HSE06 on r2SCAN+rVV10 geometries gives a slab model of the monoclinic Hf0.5Zr0.5O2 (011) surface (P21/c, free-standing, 8 cation layers) (Hf/Zr on alternate atomic planes, both surfaces substituted, each with 1 × (3 O → 2 N) per 38 Å² cell) (remark: not checked against measurements; the k-mesh can miss a band edge) an ionization energy (IE) on the side with the higher vacuum energy of 5.82 eV, an ionization energy (IE) on the side with the lower vacuum energy of 5.79 eV, an E_EA on the high-vacuum-level side of the film of 1.30 eV, an electron affinity relative to the lower of the film's two vacuum levels of 1.26 eV and a theoretical E_g (counting any surface states) of 4.53 eV.